Computed values

Within r²SCAN+U, KDyCu₆O₈ in Pm3̄, No. 200 (remark: 4f moments left out) is found to have a max. atomic moment of 0.59 Bohr magnetons, a net magnetization of 0.00 T and an energy of the lowest non-ferromagnetic order relative to the ferromagnetic state of -67 meV per magnetic atom.

Within r²SCAN+rVV10, a (111)-oriented surface of Sc₂OsZn in Fm3̄m, No. 225 is found to have a WF of 3.4 eV.

NaAsTe2 in C2 was studied in r²SCAN+rVV10, where its calculated density equals 4.88 g/cm3, its energy above the convex hull of competing phases equals 26 meV per atom and its cohesive energy equals 2.72 eV per atom.

zinc peroxide in Pa3̄, No. 205 was studied in hybrid DFT (HSE06), where its atomic volume equals 10 Å3/atom.

CuCd2GaTe4 in I-4 was studied in hybrid DFT (HSE06), where its ΔHf equals -0.5 eV per atom.

Within DFT (r2SCAN), Zr₃₂C₃₁ in Pm3̄m, No. 221 is found to have a magnetization M of 0.0 μB per atom.

Within DFT (r2SCAN), HfZr2N in P63/mmc is found to have a theoretical E_gap of 0.0 eV.

strontium pyroniobate in C2/m, No. 12 was studied in DFT (r2SCAN), where its bulk elastic modulus equals 80 GPa.

Within isotropic Eliashberg theory in r²SCAN, Ti3ON in C2/m (spin-orbit: if heavy) is found to have an isotropic Eliashberg Tc of 4.6 K.

Within r²SCAN+rVV10, from the optical spectrum, Sc₇Ga₂Te₂ in Imm2, No. 44 is found to have a Drude plasma energy ħω_p of 1.37 eV.

ZrSnSe4 in P2/m was studied in hybrid DFT (HSE06), where its theoretical E_gap equals 0.3 eV.

Within hybrid DFT (HSE06), AgCu2SbS4 in I-42m (temperature: 300) is found to have a lattice thermal cond. κ_latt ∥ c (T = 300 K, HSE06, Boltzmann eq.) of 1.71 W/m-K.

Within hybrid DFT (HSE06), La3GaTe6 in Cmc21 is found to have a theoretical E_gap of 1.5 eV.

Sc2RuRh in Fm-3m was studied in DFT (r2SCAN), where its √⟨v_F²⟩ equals 7.61 10⁵ m/s, its plasma energy along the a direction equals 6.46 eV, its ħω_p,b equals 6.46 eV and its c-axis plasma frequency equals 6.46 eV.

In experiments on CdSnAs2 (I-42d), the thermal conductivity is 4 W/(m K) (298 K) and the thermal conductivity is 4 W/(m K) (chalcopyrite, 300 K). chalcopyrite CdSnAs2 in I-42d was studied in r²SCAN+rVV10 (remark: without scattering by electrons), where its BTE-calculated LTC along the a axis at 300 K using r2SCAN equals 7.97 W/m-K, its κ_lat,b (300 K, BTE, r2SCAN) equals 7.97 W/m-K, its lattice thermal conductivity κL in the c direction at 300 K from the phonon BTE with the r2SCAN functional equals 7.98 W/m-K, its average lattice thermal conductivity κL at 300 K without isotope scattering (Boltzmann transport equation, r2SCAN) equals 8.07 W/m-K and its maximum directional lattice thermal conductivity at 300 K from the Boltzmann transport equation with r2SCAN equals 7.98 W/m-K.

Within r²SCAN+rVV10, Ca4Te3S in R3m is found to have a BTE-calculated LTC along the a axis at 300 K using r2SCAN of 1.74 W/m-K, a κ_lat,b (300 K, BTE, r2SCAN) of 1.74 W/m-K, a lattice thermal conductivity κL in the c direction at 300 K from the phonon BTE with the r2SCAN functional of 0.57 W/m-K, a phonon mean free path at 50% cumulative lattice thermal conductivity at 300 K (BTE, r2SCAN) of 7.6 nm, an average lattice thermal conductivity κL at 300 K without isotope scattering (Boltzmann transport equation, r2SCAN) of 1.36 W/m-K and a 4-phonon to total scattering rate ratio for heat-carrying modes (phonon BTE, r2SCAN, 300 K) of 15.2 %.

Within DFT (r2SCAN), SrCu₃As₂ in C2/m, No. 12 is found to have an intraband plasma energy at the r2SCAN level of 3.23 eV, a r2SCAN square-wire resistivity ρ (w = 8 nm, T = 300 K) of 36.9 μΩ cm, a ρph(77 K) from Ziman's formula with r2SCAN of 9.14 μΩ cm, a Drude scattering time τ at 300 K of 10.3 fs, a r2SCAN relative temperature coefficient of the electron-phonon resistivity, d(ln ρ)/dT, at 300 K of 0.347 % per K and a resistivity anisotropy ρ_max/ρ_min (r2SCAN) of 4.00.

La₃Lu₂Ga₃O₁₂ garnet was studied in DFT (r2SCAN), where its atomic volume equals 14 Å3/atom.

A (101̄6)-oriented surface of Hf₂ZrN in P6₃/mmc, No. 194 was studied in DFT (r2SCAN), where its WF equals 3.3 eV.

The (01-18) surface of MgB9N in R-3m was studied in DFT (r2SCAN), where its surface energy σ equals 3.1 J m⁻².

Ga₂Si₂O₇ in C2/c, No. 15 was studied in G0W0 with spin-orbit coupling, where its theoretical E_gap equals 7.2 eV.

Y₂ZrPd₃Al₃ in Amm2, No. 38 was studied in DFT (r2SCAN), where its calculated density equals 6.45 g/cm3, its energy above the convex hull of competing phases equals 26 meV per atom, its cohesive energy equals 4.96 eV per atom and its electronic density of states at the Fermi level N(EF) equals 0.63 per eV per atom.

Fe₆Ti₄O₁₅ in P1̄, No. 2 was studied in r²SCAN+U, where its modulus of rigidity (G) equals 71 GPa and its Young's modulus equals 189 GPa.

Within DFT (r2SCAN), Er2ZnGe3 in Pnma is found to have an atomic volume of 20 Å3/atom.

Within Boltzmann equation in r²SCAN+U, manganese dioxide in I4/m, No. 87 (temperature: 700, grain: 20) is found to have a mean relative phonon linewidth at 700 K (BTE, r2SCAN+U) of 1.29 % and a relative contribution of phonon coherences to the lattice thermal conductivity at 700 K (BTE, r2SCAN+U) of 2.23 %.

Within r²SCAN+rVV10, a (012)-oriented surface of tin diselenide in P2₁/c, No. 14 is found to have a surface energy σ of 0.2 J m⁻².

Within r²SCAN+U, a (011̄2)-oriented surface of LiVF₃ in R3c, No. 161 (remark: may be polar) is found to have a surface energy σ of 0.8 J m⁻².

Cu₄HfTe₄ in I4̄2m, No. 121 was studied in hybrid DFT (HSE06), where its theoretical E_gap equals 2.1 eV.

Sr₄Ta₆O₁₉ in I23, No. 197 (gap: HSE06, wavelength: 589, thickness: 500) was studied in DFT (r2SCAN), where its theoretical EP at the smallest direct gap equals 0.00 eV.

Within DFT (r2SCAN), VCrAs₂ in Pmc2₁, No. 26 is found to have a magnetization M of 0.0 μB per atom.

calcium dialuminate in C2/c, No. 15 (wavelength: 193, thickness: 2000, diameter: 80, bias: 5, gap: HSE06, bands: semilocal, hole mobility: 1.5) was studied in HSE06, without spin-orbit coupling (remark: with an input set by hand), where its theoretical band gap energy Eg of the photodiode material equals 5.83 eV.

Within DFT (r2SCAN), Hf₃ZrO₈ in I4̄2m, No. 121 is found to have a calculated density of 9.37 g/cm3, an energy above the convex hull of competing phases of 43 meV per atom and a cohesive energy of 7.70 eV per atom.